When MgSc2Te4 (#166) is calculated with r²SCAN+rVV10, the density is 5.12 g/cm³, the E_compound − E_competing phases is 55 meV per atom and the cohesive energy is 4.16 eV/atom.